crystal	space group	functional	magnetic moment [μB/atom]
FeNiO₂	C2/m	RPBE	0.00